Computed values

Within harmonic transition-state theory on optB88-vdW//rev-vdW-DF2, the decomposition of surface-bound SiCl3CH3 to surface-bound CH3 and SiCl3 on silicon-terminated tetragonal WSi2(112) (remark: the same calculation in rev-vdW-DF2 missed its lab check on barriers; only an estimate, as no saddle converged) is found to have a log10 k_fwd (s⁻¹) at 200 °C of -7.9, a log10 k_fwd (s⁻¹) at 300 °C of -4.3, a log10 k_fwd (s⁻¹) at 400 °C of -1.7, a log10 of the reverse rate constant in s⁻¹ at 300 °C, per site at unit coverages of -14.3 and a log10 γ at 300 °C, γ = reaction probability per gas-surface collision of -16.0.

Within harmonic transition-state theory on optB88-vdW//rev-vdW-DF2, the surface reaction SiHCl2_ads → SiCl2_ads + H_ads on single-crystal Cu(111) (remark: the same calculation in rev-vdW-DF2 missed its lab check on barriers) is found to have a log10 k_fwd (s⁻¹) at 200 °C of 11.0, a log10 k_fwd (s⁻¹) at 300 °C of 11.5, a log10 k_fwd (s⁻¹) at 400 °C of 11.8 and a log10 of the reverse rate constant in s⁻¹ at 300 °C, per site at unit coverages of 10.9.

Within harmonic transition-state theory on r2SCAN+rVV10//rev-vdW-DF2, the reaction SiH2OCH(CH2N(CH3)2)(CH3)* → dmap* + SiH2* on Si-terminated NiSi2(111) (dmap: 1-dimethylamino-2-propoxide) (remark: the same calculation in rev-vdW-DF2 missed its lab check on barriers) is found to have a log10 k_fwd (s⁻¹) at 200 °C of 4.8, a log10 k_fwd (s⁻¹) at 300 °C of 6.4, a log10 k_fwd (s⁻¹) at 400 °C of 7.5 and a log10 of the reverse rate constant in s⁻¹ at 300 °C, per site at unit coverages of 5.3.

Within harmonic transition-state theory on optB88-vdW//rev-vdW-DF2, the process Hf(NH2)I4(a) → Hf(HI)(NH)I3(a) at the Hf/N-terminated HfN(100) surface (remark: the same calculation in rev-vdW-DF2 missed its lab check on barriers; the program warned about an electronic state) is found to have a log10 k_fwd (s⁻¹) at 200 °C of -1.2, a log10 k_fwd (s⁻¹) at 300 °C of 1.5, a log10 k_fwd (s⁻¹) at 400 °C of 3.4 and a log10 kb(300 °C) in s⁻¹, backward reaction of 11.7.

the reaction TiBr4* + AlI2* → AlBrI2* + TiBr3* on Al-terminated Al3Ti(110) was studied in harmonic transition-state theory on r2SCAN+rVV10//rev-vdW-DF2 (remark: the same calculation in rev-vdW-DF2 missed its lab check on barriers; may include the slab's own magnetism; the program warned about an electronic state; further bonds break past the saddle), where its lg(kf/s⁻¹) at 200 °C, site-normalised, unit coverages equals 9.8, its lg(kf/s⁻¹) at 300 °C, site-normalised, unit coverages equals 10.3, its lg(kf/s⁻¹) at 400 °C, site-normalised, unit coverages equals 10.7 and its log10 of the reverse rate constant in s⁻¹ at 300 °C, per site at unit coverages equals 10.6.

the step *Ru(acac)3 → *Ru(CH3C(O)CHC(CH2)O)(acac)2 + *H on the (10-15) facet of ruthenium (acac: acetylacetonate) was studied in harmonic transition-state theory on optB88-vdW//rev-vdW-DF2 (remark: the same calculation in rev-vdW-DF2 missed its lab check on barriers), where its log10 k_fwd (s⁻¹) at 200 °C equals 7.9, its log10 k_fwd (s⁻¹) at 300 °C equals 8.7, its log10 k_fwd (s⁻¹) at 400 °C equals 9.2, its log10 of the reverse rate constant in s⁻¹ at 300 °C, per site at unit coverages equals 1.6 and its log10 γ at 300 °C, γ = reaction probability per gas-surface collision equals 0.0.

Within harmonic transition-state theory on rev-vdW-DF2, loss of one H atom from adsorbed CH3OH to the surface, forming CH3O* and H*, on Si-terminated Mo3Si(110) (remark: this method missed its lab check on barriers) is found to have a log10 k_fwd (s⁻¹) at 200 °C of 6.8, a log10 k_fwd (s⁻¹) at 300 °C of 7.9, a log10 k_fwd (s⁻¹) at 400 °C of 8.6, a log10 of the reverse rate constant in s⁻¹ at 300 °C, per site at unit coverages of 3.9 and a log10 γ at 300 °C, γ = reaction probability per gas-surface collision of -2.6.

the reaction TiCpCl3* + SiH3* → TiCpCl2* + SiH3Cl* on Si-terminated C54-TiSi2(111) was studied in harmonic transition-state theory on r2SCAN+rVV10//rev-vdW-DF2 (remark: the same calculation in rev-vdW-DF2 missed its lab check on barriers; only an estimate, as no saddle converged), where its lg(kf/s⁻¹) at 200 °C, site-normalised, unit coverages equals 7.2, its lg(kf/s⁻¹) at 300 °C, site-normalised, unit coverages equals 8.0 and its lg(kf/s⁻¹) at 400 °C, site-normalised, unit coverages equals 8.5.

splitting of CH3N(CH)NH2* into co-products CH3NCH* and NH2* on the (111) face of nickel was studied in harmonic transition-state theory on RPBE//rev-vdW-DF2, where its log10 k_fwd (s⁻¹) at 200 °C equals 7.7, its log10 k_fwd (s⁻¹) at 300 °C equals 8.6, its log10 k_fwd (s⁻¹) at 400 °C equals 9.2 and its log10 of the reverse rate constant in s⁻¹ at 300 °C, per site at unit coverages equals -2.6.

the elementary step cyclo[C(CCHO)CCHCHCH]* → cyclo[C(CCH)CCHCHCH]* + O* on the Rh(211) surface was studied in harmonic transition-state theory on optB88-vdW//rev-vdW-DF2 (remark: the same calculation in rev-vdW-DF2 missed its lab check on barriers), where its log10 k_fwd (s⁻¹) at 200 °C equals -0.3, its log10 k_fwd (s⁻¹) at 300 °C equals 2.1, its log10 k_fwd (s⁻¹) at 400 °C equals 3.8 and its log10 of the reverse rate constant in s⁻¹ at 300 °C, per site at unit coverages equals -0.3.

Within harmonic transition-state theory on RPBE//rev-vdW-DF2, the reaction Mo((CH3)3CN)2(N(CH3)2)2* → Mo((CH3)3CN)2(CH3NCH2)(N(CH3)2)* + H* on Mo(321) (remark: only an estimate, as no saddle converged; further bonds break past the saddle) is found to have a log10 k_fwd (s⁻¹) at 200 °C of 4.1, a log10 k_fwd (s⁻¹) at 300 °C of 5.5, a log10 k_fwd (s⁻¹) at 400 °C of 6.6, a log10 of the reverse rate constant in s⁻¹ at 300 °C, per site at unit coverages of -4.0 and a log10 γ at 300 °C, γ = reaction probability per gas-surface collision of -10.7.

the reaction COOH* → CO* + OH* on Ni/Si-terminated NiSi(111) was studied in harmonic transition-state theory on r2SCAN+rVV10//rev-vdW-DF2 (remark: the same calculation in rev-vdW-DF2 missed its lab check on barriers), where its log10 k_fwd (s⁻¹) at 200 °C equals 6.6, its log10 k_fwd (s⁻¹) at 300 °C equals 7.8, its log10 k_fwd (s⁻¹) at 400 °C equals 8.7 and its log10 of the reverse rate constant in s⁻¹ at 300 °C, per site at unit coverages equals -0.3.

Within harmonic transition-state theory on RPBE//rev-vdW-DF2, the surface reaction Ta(CH3)2Cl_ads → Ta(CH3)Cl_ads + CH3_ads on Al3Ta(110), Al termination (remark: the saddle is mainly another motion than the bond's breaking) is found to have a log10 k_fwd (s⁻¹) at 200 °C of 9.5, a log10 k_fwd (s⁻¹) at 300 °C of 10.2, a log10 k_fwd (s⁻¹) at 400 °C of 10.7 and a log10 of the reverse rate constant in s⁻¹ at 300 °C, per site at unit coverages of 6.5.

the dissociation of adsorbed CH3CC into adsorbed CH2CC and H on the Al/Co-terminated CoAl(110) surface was studied in harmonic transition-state theory on optB88-vdW//rev-vdW-DF2 (remark: the same calculation in rev-vdW-DF2 missed its lab check on barriers), where its log10 k_fwd (s⁻¹) at 200 °C equals 2.7, its log10 k_fwd (s⁻¹) at 300 °C equals 4.4, its log10 k_fwd (s⁻¹) at 400 °C equals 5.5 and its log10 of the reverse rate constant in s⁻¹ at 300 °C, per site at unit coverages equals 4.7.

the dissociation of adsorbed CH3CHCHC into adsorbed CH2CHCHC and H on the Al/Ir-terminated IrAl(110) surface was studied in harmonic transition-state theory on rev-vdW-DF2 (remark: this method missed its lab check on barriers), where its log10 k_fwd (s⁻¹) at 200 °C equals 8.1, its log10 k_fwd (s⁻¹) at 300 °C equals 9.0, its log10 k_fwd (s⁻¹) at 400 °C equals 9.7 and its log10 of the reverse rate constant in s⁻¹ at 300 °C, per site at unit coverages equals 4.8.

the reaction Sc(cyclo[C(CH2)CHCHCHCH])(MeCp)2* → Sc(MeCp)2* + cyclo[C(CH2)CHCHCHCH]* on Al/Sc-terminated Al3Sc(111) was studied in harmonic transition-state theory on rev-vdW-DF2 (remark: this method missed its lab check on barriers; a bond is so stretched that an adsorbate may be little more than its pieces; the path may rise further; the path may not begin at the reactant's pose; only an estimate, as no saddle converged), where its log10 k_fwd (s⁻¹) at 200 °C equals 8.1, its log10 k_fwd (s⁻¹) at 300 °C equals 8.9 and its log10 k_fwd (s⁻¹) at 400 °C equals 9.5.

Within harmonic transition-state theory on rev-vdW-DF2, the surface reaction Ru(CH3C(CH2)CH3)Cl3(ads) → RuCl3(ads) + CH3C(CH2)CH3(ads) on Al-terminated RuAl(100) (remark: this method missed its lab check on barriers; only an estimate, as no saddle converged) is found to have a log10 k_fwd (s⁻¹) at 200 °C of 2.5, a log10 k_fwd (s⁻¹) at 300 °C of 4.8 and a log10 k_fwd (s⁻¹) at 400 °C of 6.4.

the reaction SiH3N(CH3)2* → SiH2N(CH3)2* + H* on Si-terminated CoSi2(111) was studied in harmonic transition-state theory on rev-vdW-DF2 (remark: this method missed its lab check on barriers; the saddle is mainly another motion than the bond's breaking), where its log10 k_fwd (s⁻¹) at 200 °C equals 8.5, its log10 k_fwd (s⁻¹) at 300 °C equals 9.2, its log10 k_fwd (s⁻¹) at 400 °C equals 9.7, its log10 of the reverse rate constant in s⁻¹ at 300 °C, per site at unit coverages equals -0.4 and its log10 γ at 300 °C, γ = reaction probability per gas-surface collision equals -0.9.

SiH3SiHSiH3* → SiH3SiH* + SiH3* on Ru/Si-terminated RuSi(110) with the CsCl structure was studied in harmonic transition-state theory on rev-vdW-DF2 (remark: this method missed its lab check on barriers; a bond is so stretched that an adsorbate may be little more than its pieces; the surface itself rearranges; only an estimate, as no saddle converged), where its log10 k_fwd (s⁻¹) at 200 °C equals 5.7, its log10 k_fwd (s⁻¹) at 300 °C equals 6.9, its log10 k_fwd (s⁻¹) at 400 °C equals 7.7 and its log10 of the reverse rate constant in s⁻¹ at 300 °C, per site at unit coverages equals 6.2.

Within harmonic transition-state theory on optB88-vdW//rev-vdW-DF2, the reaction Cu(CH3)* → Cu* + CH3* on Al-terminated θ-CuAl2(001) (remark: the same calculation in rev-vdW-DF2 missed its lab check on barriers; the saddle has no imaginary mode on a rigid slab) is found to have a log10 k_fwd (s⁻¹) at 200 °C of 8.9, a log10 k_fwd (s⁻¹) at 300 °C of 9.3 and a log10 k_fwd (s⁻¹) at 400 °C of 9.6.

the elementary step *Zn(C2H5) + *H → *Zn + *C2H6 over Ir(111) was studied in harmonic transition-state theory on optB88-vdW//rev-vdW-DF2 (remark: the same calculation in rev-vdW-DF2 missed its lab check on barriers), where its lg(kf/s⁻¹) at 200 °C, site-normalised, unit coverages equals 1.2, its lg(kf/s⁻¹) at 300 °C, site-normalised, unit coverages equals 3.1, its lg(kf/s⁻¹) at 400 °C, site-normalised, unit coverages equals 4.5 and its log10 of the reverse rate constant in s⁻¹ at 300 °C, per site at unit coverages equals 2.8.

the surface reaction CH3CH(CH3)NCCH2_ads → CH3CH(CH3)N_ads + CH2C_ads at the Al/Ni-terminated (110) surface of NiAl was studied in harmonic transition-state theory on rev-vdW-DF2 (remark: this method missed its lab check on barriers), where its log10 k_fwd (s⁻¹) at 200 °C equals 2.6, its log10 k_fwd (s⁻¹) at 300 °C equals 4.4, its log10 k_fwd (s⁻¹) at 400 °C equals 5.7, its log10 of the reverse rate constant in s⁻¹ at 300 °C, per site at unit coverages equals 1.7 and its log10 γ at 300 °C, γ = reaction probability per gas-surface collision equals 0.0.

Within harmonic transition-state theory on RPBE//rev-vdW-DF2, scission of CH3C(CH2)CH3* into CH3C(CH)CH3* and H* on γ-TiAl(110) terminated by Al is found to have a log10 k_fwd (s⁻¹) at 200 °C of 0.0, a log10 k_fwd (s⁻¹) at 300 °C of 2.0, a log10 k_fwd (s⁻¹) at 400 °C of 3.4, a log10 of the reverse rate constant in s⁻¹ at 300 °C, per site at unit coverages of 4.4 and a log10 γ at 300 °C, γ = reaction probability per gas-surface collision of -15.0.

the surface reaction AlH2(N(CH3)3)(ads) → AlH2(ads) + N(CH3)3(ads) on W(110) was studied in harmonic transition-state theory on optB88-vdW//rev-vdW-DF2 (remark: the same calculation in rev-vdW-DF2 missed its lab check on barriers), where its log10 k_fwd (s⁻¹) at 200 °C equals 2.6, its log10 k_fwd (s⁻¹) at 300 °C equals 4.5, its log10 k_fwd (s⁻¹) at 400 °C equals 5.9 and its log10 of the reverse rate constant in s⁻¹ at 300 °C, per site at unit coverages equals 7.5.

Within harmonic transition-state theory on optB88-vdW//rev-vdW-DF2, the CH2CO + O → CHCO + OH reaction with all species adsorbed on Pt(111) (remark: the same calculation in rev-vdW-DF2 missed its lab check on barriers) is found to have a lg(kf/s⁻¹) at 200 °C, site-normalised, unit coverages of 0.6, a lg(kf/s⁻¹) at 300 °C, site-normalised, unit coverages of 2.8, a lg(kf/s⁻¹) at 400 °C, site-normalised, unit coverages of 4.3 and a log10 of the reverse rate constant in s⁻¹ at 300 °C, per site at unit coverages of 2.9.

the decomposition of surface-bound SiCl2N(CH3)2 to surface-bound N(CH3)2 and SiCl2 on silicon-terminated tetragonal MoSi2(112) was studied in harmonic transition-state theory on RPBE//rev-vdW-DF2, where its log10 k_fwd (s⁻¹) at 200 °C equals 10.8, its log10 k_fwd (s⁻¹) at 300 °C equals 11.2, its log10 k_fwd (s⁻¹) at 400 °C equals 11.5 and its log10 of the reverse rate constant in s⁻¹ at 300 °C, per site at unit coverages equals 7.6.

Within harmonic transition-state theory on r2SCAN+rVV10//rev-vdW-DF2, the NbCl5 + SiCl3 → NbCl4 + SiCl4 reaction with all species adsorbed on Si-terminated NbSi2(10-12) (remark: the same calculation in rev-vdW-DF2 missed its lab check on barriers; the surface itself rearranges; a much lower path may exist; further bonds break past the saddle) is found to have a lg(kf/s⁻¹) at 200 °C, site-normalised, unit coverages of 0.4, a lg(kf/s⁻¹) at 300 °C, site-normalised, unit coverages of 2.6, a lg(kf/s⁻¹) at 400 °C, site-normalised, unit coverages of 4.1 and a log10 of the reverse rate constant in s⁻¹ at 300 °C, per site at unit coverages of 5.1.

Within harmonic transition-state theory on rev-vdW-DF2, the reaction SiH2I2* → SiH2I* + I* on Si-terminated PtSi(011) (axes b < a < c) precovered with 6.3 Cl per nm² (1.58 nm² cell) (remark: this method missed its lab check on clean surfaces' barriers; the surface itself rearranges; the barrier may be too high, as the path starts above the reactants' lowest state; the layer rearranges into a higher form than its reference, and a lower one may exist) is found to have a log10 k_fwd (s⁻¹) at 200 °C of -3.1, a log10 k_fwd (s⁻¹) at 300 °C of -0.6, a log10 k_fwd (s⁻¹) at 400 °C of 1.2 and a log10 of the reverse rate constant in s⁻¹ at 300 °C, per site at unit coverages of 2.8.

the reaction BH2Cl* → BHCl* + H* on Co(0001) was studied in harmonic transition-state theory on RPBE//rev-vdW-DF2, where its log10 k_fwd (s⁻¹) at 200 °C equals 13.0, its log10 k_fwd (s⁻¹) at 300 °C equals 13.1, its log10 k_fwd (s⁻¹) at 400 °C equals 13.1, its log10 of the reverse rate constant in s⁻¹ at 300 °C, per site at unit coverages equals 10.2 and its log10 γ at 300 °C, γ = reaction probability per gas-surface collision equals 0.0.

the reaction Ni(CH3N(CH3)CH2C(CH3)O)* → Ni* + CH3N(CH3)CH2C(CH3)O* on Ni-terminated δ-Ni2Si(100) (axes b < a < c) was studied in harmonic transition-state theory on r2SCAN+rVV10//rev-vdW-DF2 (remark: the same calculation in rev-vdW-DF2 missed its lab check on barriers; no saddle, as the path falls straight to the products), where its log10 k_fwd (s⁻¹) at 200 °C equals 7.3, its log10 k_fwd (s⁻¹) at 300 °C equals 8.2, its log10 k_fwd (s⁻¹) at 400 °C equals 8.9 and its log10 of the reverse rate constant in s⁻¹ at 300 °C, per site at unit coverages equals 9.6.

NHNH(ads) → 2 NH(ads) on TiN(100) with N/Ti termination was studied in harmonic transition-state theory on optB88-vdW//rev-vdW-DF2 (remark: the same calculation in rev-vdW-DF2 missed its lab check on barriers), where its log10 k_fwd (s⁻¹) at 200 °C equals -0.6, its log10 k_fwd (s⁻¹) at 300 °C equals 2.0, its log10 k_fwd (s⁻¹) at 400 °C equals 3.8, its log10 of the reverse rate constant in s⁻¹ at 300 °C, per site at unit coverages equals -1.3 and its log10 γ at 300 °C, γ = reaction probability per gas-surface collision equals 0.0.

the dissociation of adsorbed Al(CH3)Cl into adsorbed Al(CH3) and Cl on the Al/Rh-terminated RhAl(110) surface was studied in harmonic transition-state theory on r2SCAN+rVV10//rev-vdW-DF2 (remark: the same calculation in rev-vdW-DF2 missed its lab check on barriers), where its log10 k_fwd (s⁻¹) at 200 °C equals 12.3, its log10 k_fwd (s⁻¹) at 300 °C equals 12.4, its log10 k_fwd (s⁻¹) at 400 °C equals 12.4 and its log10 of the reverse rate constant in s⁻¹ at 300 °C, per site at unit coverages equals 10.6.